DFT results

ZnCo$_2$F$_6$ (space group P4$_2$/mnm, No. 136), ion: F, by: vacancy, directions: 3 by a learned potential (on structures that it relaxed and DFT didn't) => migration barrier for F by vacancies in all three directions, by a learned potential 0.71 eV